According to PET-OMat-S+D3(BJ) (machine-learned potential), orthorhombic Li3BrI2 [Imm2] has a volume of 28.3 Å³ per atom.

According to r2SCAN+D4, triclinic ZnInGaSe3Te [P1] has a calculated VBM–CBM gap of 1.53 eV.

At the optB86b-vdW level, trigonal Ga2AlP2As [P-3m1] shows an enthalpy of formation of -0.15 eV atom⁻¹.

According to HSE06, tetragonal NiPdZn2As2 [P-4m2] has a bulk modulus B of 116 GPa.